Computed values

GGA-PBEsol predicts that Mn_Mo substitutional defect at the coincidence-site interface of tetragonal-phase MoSi2(110) and Ti-terminated TiN(111) (1 solute per 0.71 nm², 4:9 surface unit cell match, twist angle 0.1°, TiN strain 0.9% and 0.6%) (remark: not checked against measurements; an idealized interface, with no sites tried inside the TiN) has an E_seg at the most stable segregation site, relative to a substitutional site in bulk MoSi2 (negative if bound) of -0.57 eV.

r²SCAN gives Cu occupying Si sites at the (211) twin boundary of C11b MoSi2 (solute on the roomiest Si site, 0.85 nm² of boundary per solute atom) (remark: not checked against measurements) an energy change on moving the solute from a substitutional site in bulk MoSi2 to the segregation site of -0.71 eV.